Calculated properties

Calculations on a surface Ru atom (bonded to 2 H and 9 Ru; level with the adsorbate-free surface's top heavy atom) beside intact adsorbed Hf(NMe2)4 on Ru(0001) slab with H adatoms in threefold fcc sites at full monolayer coverage (at a coverage of 0.99/nm²) with r2SCAN ΔSCF on r2SCAN+rVV10 geometries (remark: its lab check passed, but had no case like this; partly dissociated, with a bond stretched by over 18%; a bond of the surface opens) yield a BE(Ru 3d5/2) relative to the Fermi edge with single-line experimental calibration of 279.70 eV, a Ru 3d5/2 CLS relative to the substrate component of -0.29 eV, a Ru 3d5/2 XPS shift due to initial-state effects, measured from the substrate's own peak of -0.24 eV and a Ru 3d5/2 core-level shift from the substrate line (final-state part only) of -0.05 eV. Calculations on a surface Ru atom (bonded to H, 6 Al and 4 Ru; level with the adsorbate-free surface's top heavy atom; one of 2 alike) beside reacted SiH3Cl (split into SiH (on Ru), 2 × H (on Ru) and Cl (on Al and Ru)) on bare (110) face of RuAl (at a coverage of 1.00/nm²) with r2SCAN ΔSCF on r2SCAN+rVV10 geometries (remark: its lab check passed, but had no case like this; its calibration, in a metal, may not carry over; other products may be lower) yield a BE(Ru 3d5/2) relative to the Fermi edge with single-line experimental calibration of 278.61 eV.